We ran r²SCAN+rVV10 on Au (111) [Fm-3m] with a MnIr (112) [P4/mmm] overlayer and found that its work of separation is 3.12 J/m², its shortest distance across is 2.65 Å and its contact potential is -0.847 eV. We ran r²SCAN+rVV10 on Ag2BaGeS4 (110) [I-42m] with a C (0001) [P63/mmc] overlayer (remark: this method failed a lab check: work of separation) and found that its work of separation is 0.294 J/m².